Calculations on ordered Ta0.5Nb0.5C (space group R-3m, rhombohedral) with r²SCAN, Reuss's bound at 300 K yield a bulk modulus in the Reuss approximation at T = 300 K from the r2SCAN meta-GGA of 313.6 GPa.
With r²SCAN+rVV10, Reuss's bound at 300 K, we obtain for Cl1 Na1 a bulk modulus in the Reuss approximation at T = 300 K from the r2SCAN meta-GGA of 25.6 GPa. Experiment gives it a bulk modulus of 24 GPa (rock salt).